Calculated properties

Crystal & Symmetry & Case & Theory & Result \\
\hline
Ca1 Mn1 P2 W1 & I-4m2 & +2% uniaxial strain parallel to [100] & DFT-r2SCAN & D(E) averaged from about 0.2 eV below to about 0.2 eV above E$_F$ 0.529 states/eV per atom; spin polarization P close to the Fermi level 5.89 %; largest single-site spin moment (m$_{max}$) 3.202 μB \\
hexagonal Zr$_2$AlO & P6$_3$/mmc & lattice parameters set to Ti$_2$AlO values & DFT (LDA) & D(E) averaged from about 0.2 eV below to about 0.2 eV above E$_F$ 0.539 states/eV per atom \\